Computed values

At the hybrid DFT (HSE06) level, a nitrogen–tin defect pair (N_i–Sn_Hf) in monoclinic hafnium dioxide (#14) (charge +2, spin 1/2, about C1 symmetry, nucleus: Hf with 7 O at 2.06 to 2.27 Å and 1 N at 2.38 Å, 2.38 Å from the atom with the most spin) (remark: the isotropic part lacks core polarization) shows a smallest-magnitude principal value of the ¹⁷⁷Hf hyperfine tensor of -7.97 MHz, a hafnium-177 hyperfine interaction tensor eigenvalue with the middle absolute value of -8.22 MHz and a ¹⁷⁷Hf principal hyperfine coupling constant (largest in magnitude) of -10.1 MHz.